| formula | space group | case | theory | remark | result |
|---|---|---|---|---|---|
| amorphous phase of In-Ga-Zn-O with 1:3:6 cation stoichiometry | - | O atom (bonded to 1 In, 1 Ga and 1 Zn; 4.00 Å from the defect) at an O vacancy holding two H (charge 0; as two H on metals; the missing O was bonded to 1 Ga and 3 Zn; nearest metals Ga at 1.6 Å, Zn at 2.1 Å, Zn at 2.2 Å, Zn at 2.7 Å and Zn at 3.4 Å) | LAK on r²SCAN geometries | such values missed their lab check; a learned potential made the glass | ¹⁷O quadrupolar coupling constant C_Q 3.78 MHz |
| hydroxylated bixbyite Y2O3(111), with 3.1 bridging OH per nm² | - | Ti atom (in Cl3Ti; bonded to 3 Cl, and to 2 O of the surface) of the adsorbed product of the step O-H* + TiCl4 → O-TiCl3* + HCl, coverage 0.52 per nm² | r²SCAN on r²SCAN+rVV10 geometries | the product may have lower forms; less sure, as electrons probably drifted into a level that the hole pulls down | Bader atomic charge q(Ti) in the core-hole final state, hole charge counted 1.85 e; core-hole-induced increase in the adsorbate's Bader electron count (overestimates CT) 0.77 |
| single Al adatom on bare rutile TiO2(110) | - | - | r²SCAN+rVV10 | this method missed its lab check on metal adatoms; the adatom is metastable, as it's lower once it enters or rearranges the surface; may depend on the cell and k-mesh; depends on the slab's thickness | energy of adsorption from the free atom (negative for stable adsorption) -4.056 eV |
| RhCl3* on B-precovered Rh(111), 23.8 B nm⁻² | - | surface cell area 1.01 nm² | rev-vdW-DF2 | the surface itself rearranges; the layer rearranges into a lower form than its reference; an adsorbed state may be short-lived; it may split as it lands; the layer has a lower arrangement that the search missed | minimum adsorbate–surface Rh–B distance 2.08 angstrom; minimum adsorbate–surface Cl–B distance 1.81 angstrom; longest intra-adsorbate Rh-Cl bond length 2.82 angstrom |
| w-AlN | - | pair made of gallium at the aluminum position and silicon at the aluminum position, charge -1, atom: Ga with 4 N at 2.08 to 2.62 Å, part of the defect | r²SCAN ΔSCF | such values missed their lab check, which had only other elements | Ga 2p core-level binding energy shift relative to substitutional Ga on the Al site in charge state 0 -1.48 eV; initial-state component of the Ga 2p XPS chemical shift, referenced to gallium substituting for aluminum in the 0 charge state -1.13 eV; core-hole screening contribution to the Ga 2p binding-energy shift with respect to substitutional Ga_Al with charge 0 -0.35 eV |
| NiSi | Pnma | hafnium diffusion by exchange with a vacancy, Ni sublattice, paired with V_Ni, lattice parameters b < a < c | RPBE on r²SCAN geometries | not checked against measurements; an upper bound; activation energies built on it missed their lab check | energy barrier for migration parallel to [010] 1.90 eV; upper limit of the migration energy within the (001) plane 2.59 eV; upper bound on the migration barrier for three-dimensional diffusion 2.59 eV; maximum saddle-point energy of the dopant-moving jumps, with the lowest dopant–vacancy pair as zero 0.69 eV |
| h-BN | P6_3/mmc | pair made of oxygen at the nitrogen position and a boron-site vacancy, at the measured lattice, charge -1, spin 1/2, about C2v symmetry, nucleus: B with 3 N at 1.44 to 1.46 Å, 3.8 Å from the atom with the most spin, mean of 2 alike | HSE06 | in a test radical the isotropic part was over 25% off the all-electron value | smallest-magnitude principal value of the ¹¹B hyperfine tensor 4.39 MHz; principal ¹¹B hyperfine coupling constant with the second-largest absolute value 4.56 MHz; ¹¹B principal hyperfine component A_zz (largest in magnitude) 6.62 MHz; core-polarization contribution to the ¹¹B isotropic hyperfine coupling constant -0.23 MHz |
| InP | F-43m | interstitial copper at the 30° Shockley partial with an indium core, Burgers vector 1/6⟨112⟩, line along ⟨110⟩, glide plane (111), core structure: glide set, with its core atoms paired along the line, one defect per 16.7 Å of line | r2SCAN | - | distance between Cu and its closest neighboring atom at the core, charge +1 2.26 angstrom; Löwdin atomic charge of Cu at the dislocation core (defect charge state +1) 0.78 e; distance from the dislocation core center to the most stable site, q = +1 2.3 angstrom; excess Voronoi cell volume in the defect-free core at its preferred segregation site (charge state +1) 1.2 % |
| phosphosilicate glass (PSG) with P:Si = 1:8 (Si32P4O74 model) | - | reaction Si-O + H2S → Si-SH + H-O of one molecule with one Si-O bond, attack at the Si of one SiO4 unit, 1.61 Å bond taken as typical, leaving O shared by 2 Si with a bridging angle of 158° | r²SCAN+rVV10 | the glass is a bond-switching model | ZPE correction to the energy of the unreacted molecule next to the bond (relative to the free gas and bare glass) 0.08 eV; zero-point vibrational energy (ZPVE) correction to the saddle-point energy relative to the free molecule and the gas-free glass 0.07 eV; change in zero-point energy on reaction (from the free molecule and the empty glass) 0.14 eV |
| non-crystalline In-Ga oxide of metal composition In:Ga = 1:1 | - | 108 O atoms, no defects, quench #6 | r2SCAN | such values missed their lab check; a learned potential made the glass | average absolute nuclear quadrupole coupling constant C_Q of ¹⁷O across all sites 3.92 MHz; mean absolute ¹⁷O quadrupolar coupling constant C_Q over the 74 sites coordinated by 3 metal atoms 4.60 MHz; mean absolute ¹⁷O quadrupolar coupling constant C_Q over the 34 sites coordinated by 4 metal atoms 2.44 MHz |
| diamond cubic Si | - | pair made of substitutional tin and lithium at an interstitial site, charge +1, C2v symmetry, atom: the defect's Li, with 9 Si and 1 Sn as neighbours | RPBE at r²SCAN's lattice | - | ω_E (stiffest axis, all other atoms clamped, 64-site cell, 1 k-point) 406 cm^-1 |
| volume diffusion of manganese in copper | - | - | r²SCAN+rVV10 | the same calculation in r2SCAN missed its lab check | substitutional Mn energy relative to the most stable Mn site there 0.00 eV; energy of the Mn_Cu–v_Cu pair above the most favourable Mn configuration there 1.23 eV |
| a single Al adatom on graphene under 1.5% of biaxial tension | - | - | rev-vdW-DF2 | the same calculation in r2SCAN+rVV10 missed its lab check on metal adatoms | energy of adsorption from the free atom (negative for stable adsorption) -1.227 eV |
| reaction Mo(C6H6)2(g) + NH3(g) → MoN(s) + 6 C2H2(g) + 3/2 H2(g) | - | - | r²SCAN+rVV10//rev-vdW-DF2 | this method missed its lab check, putting depositions too far uphill | reaction energy without zero-point or thermal corrections 13.28 eV; reaction free energy at 200 °C with each gas at 1 bar 8.06 eV; reaction free energy at 300 °C with each gas at 1 bar 7.14 eV; reaction free energy at 400 °C with each gas at 1 bar 6.21 eV |
| cubic GaAs | - | pair made of carbon at the arsenic position and a gallium-site vacancy, M_tot = 1 μ_B at q = -1, M_tot = 2 μ_B at q = -2, metastable state at q = -1 | HSE06 | may be a broken-symmetry spin state; the pair isn't bound at some charges; from an extrapolated curve; such barriers missed their lab check, and real ones can be far lower | non-radiative electron-capture barrier by Marcus theory, starting from charge state -1 0.97 eV; classical hole-capture energy barrier from the crossing of the configuration-coordinate curves, initial charge -2 0.08 eV; Marcus activation energy for hole capture by the defect in charge state -2 0.04 eV |
| dissociation step *Co(CO)3(NO) → *Co(CO)3 + *NO on the (110) facet of CoSi2 terminated by both Co and Si | - | - | r²SCAN+rVV10//rev-vdW-DF2 | the same calculation in rev-vdW-DF2 missed its lab check; a bond is so stretched that an adsorbate may be little more than its pieces; a ligand is bound by another atom than usual; the saddle has no imaginary mode on a rigid slab; it probably has a faster way to split | activation energy from the adsorbed reactant 0.04 eV |
| 3C-GaP | - | pair made of cadmium at the gallium position and zinc at the gallium position, charge -1, spin 1/2, about Cs symmetry, nucleus: Ga with 4 P at 2.31 to 2.37 Å, 2.31 Å from the atom with the most spin, mean of 2 alike | HSE06 | the isotropic part lacks core polarization | ⁶⁹Ga isotropic hyperfine coupling -45.6 MHz; axial hyperfine coupling constant b of ⁶⁹Ga (with A∥ = a + 2b) -1.02 MHz |
| SiH4(a) → SiH3(a) + H(a) on Si-terminated Mo3Si(110) predosed to a coverage of 17.7 O atoms/nm² | - | surface cell area 1.35 nm² | rev-vdW-DF2 | this method missed its lab check on clean surfaces' barriers; the layer has a lower arrangement that the search missed; the surface itself rearranges; the layer rearranges into a lower form than its reference; may include a further rebuilding of the surface; a reactant or product has no intact minimum | transition-state energy relative to the gas-phase reactant 1.48 eV; ΔE_a,app (covered − clean), with gas-phase reference states 2.68 eV |
| bare monoclinic HfO2(-111) | - | surface O atom (bonded to 2 Hf, and to Si of the adsorbate; 0.1 Å above the adsorbate-free surface's top heavy atom) beside reacted SiI4 (split into I3Si (on Hf and O) and I (on Hf)), coverage 0.76 per nm² | HSE06 ΔSCF on r²SCAN+rVV10 geometries | its lab check passed, but had no case like this; other products may be lower | O 1s core ionization energy (relative to the vacuum level of the surface with no adsorbate, calibrated using one experimental peak) 536.77 eV; ΔE_B(O 1s) relative to the substrate line 1.29 eV |
| NH2/NH-terminated a-Si3N4 (4.3 NH2 nm⁻², 4.3 NH nm⁻²) | - | etch step (*N)2(*NH)SiF + HF(g) → (*N)(*NH)SiF2 + *NH (HF breaking the Si-N back bond (to *N)), at the Si atom initially bonded to one F (1.61 Å) and three N (1.70, 1.78, 1.82 Å), 1.78 Å bond cleaved, 1.16 nm² surface cell | HSE06-D3(BJ)//r²SCAN+rVV10 | its edge-sharing tetrahedra may be unusually reactive; one patch of a glass that a learned potential made; one site of one small amorphous model; the surface is metastable, as it has a lower form | calculated thin-slab band gap including surface states with the products adsorbed 4.59 eV |
| first transition state in the aqueous oxidation of the Si-Sb bond of SiH2(OH)-SbH2 (a cluster model of antimony-doped silicon) by H2O2 with HCl | - | 3 further explicit waters, etchant at 1 mol/L, its parts already together, multistep oxidation; at this point: Si-O forms and H transfer | ωB97M-V/SMD//B3LYP-D4 | - | WBI of the Si–Sb bond to the leaving group 0.93; IAO net charge q(Si) of the central atom 0.88 e; partial charge on the leaving antimony from intrinsic atomic orbital analysis 0.15 e; WBI of the forming Si–O bond 0.38 |
| CH3C(C)C(C)CH2* dissociation to CH2C(C)C(C)CH2* + H* on the RuAl(110) surface exposing both Al and Ru | - | - | harmonic transition-state theory on RPBE//rev-vdW-DF2 | - | log10 of the forward rate coefficient in s⁻¹ at 200 °C 5.0; log10 of the forward rate coefficient in s⁻¹ at 300 °C 6.3; log10 of the forward rate coefficient in s⁻¹ at 400 °C 7.2; log10 of the site-normalized backward rate constant in s⁻¹ at unit coverages, 300 °C 5.9 |
| a single Ni adatom on Au(111) | - | - | RPBE | the same calculation in r2SCAN+rVV10 missed its lab check on metal adatoms | energy of adsorption from the free atom (negative for stable adsorption) -2.512 eV |
| reaction Zr(CH3)Cp2* → ZrCp2* + CH3* on Si-terminated ZrSi2(021) (axes c < a < b) | - | - | optB88-vdW//rev-vdW-DF2 | the same calculation in rev-vdW-DF2 missed its lab check | activation energy from the adsorbed reactant 0.55 eV |
| wurtzite Al0.67Sc0.33N(0001) film sandwiched between two Mo(110) electrodes under short-circuit boundary conditions | - | 8 cation planes thick, ordered alloy with zigzag chains of the rarer cation, bcc Mo strained to fit the film, abrupt single-domain model, with Hf in place of all the outermost cations at its top interface | LDA on r²SCAN+rVV10 geometries | not checked against measurements | shift in the average of the top and bottom electron barriers on switching the polarization from down to up -0.24 eV; energy difference between polarization states (up minus down) -1.02 J/m^2 |
| cleavage of the Si–Br bond in the Si(SiH3)3–Br cluster model of halogen-etched silicon by OH⁻ in aqueous solution | - | associative alternative to the lowest reaction path identified, at 1 M etchant with 4 more explicit waters | ωB97M-V/SMD//B3LYP-D4 | this method missed its lab check; rough, as a constrained structure stands in for a saddle | Gibbs free energy barrier at 25 °C (largest rise from the reactants or any preceding minimum) 31.5 kJ/mol |
| WN | Pm-3m | one Cl atom captured by the W monovacancy, Cl at W vacancy, 3 W and 7 N neighbours, host N displaced off lattice sites, vacancy formation included, Cl from HCl releasing H2, elemental W reference | PBEsol on rescaled r²SCAN geometries | not checked against measurements | E_sol (no ZPE) 4.37 eV; ZPE-corrected solution energy (ZPE from r2SCAN) 4.38 eV |
| Al/Co-terminated CoAl(110) with one Co atom 0.2 Å below the surface replaced by Zr | - | - | rev-vdW-DF2 | - | perpendicular height of zirconium measured from the outermost atoms of the clean surface 0.56 angstrom; displacement Δr of Zr from its nominal lattice site 0.76 angstrom; nearest Zr–Al separation 2.69 angstrom; nearest Zr–Co separation 2.84 angstrom; Bader charge of the zirconium atom 0.79 e; max. host atom displacement 0.22 angstrom |
| beta-Ga2O3 | C2/m | Li on Ga's site next to interstitial H, charge 0, spin 1/2, on the Ga site with 4 O at a mean 1.84 Å, about C1 symmetry, nucleus: Ga with 4 O at 1.83 to 1.86 Å, 3.28 Å from the atom with the most spin | PBEsol on HSE06 geometries | - | ∫(ρ↑ − ρ↓) dV over the atom's Voronoi cell -0.001 electrons |
| YAl3N4 | Cm | Sr on Al's site, an ordered alloy, on the 2a site with 4 N neighbours at a mean 1.96 Å | r²SCAN with HSE06 band edges | a lower state may be missing; a further charge may be stable; this method missed its lab check | maximum stable charge state 0.00 e; lowest value of q among the stable charge states -1 e |
| hexagonal La2O3 | - | pair made of aluminum at the lanthanum position and hydrogen at an interstitial site, charge +1, C1 but nearly Cs symmetry, local vibrational mode: the 2nd highest of 7, a bend or wag of H across its bond to O | RPBE at r²SCAN's lattice | - | wave number within the harmonic approximation 858 cm^-1 |
| Si (Fd-3m) with S on 1.56% of the Si sites (7.7×10²⁰ cm⁻³) | - | periodic array of neutral dopants, at the undoped r2SCAN lattice, no spin-orbit coupling | HSE06 on r²SCAN geometries | not checked against measurements | calculated band gap E_g of the undoped host 1.142 eV |